DFT results

According to learned potential, on a structure that it relaxed and DFT didn't, a (100) slab of monoclinic GaAlO3 has an adsorption energy of F by a learned potential, on a structure that it relaxed and DFT didn't of 2.62 eV.